Compound, Space group, Method, Computed band gap [eV]
CsRbLi2SnSe4, P2, N12-SX, 2.70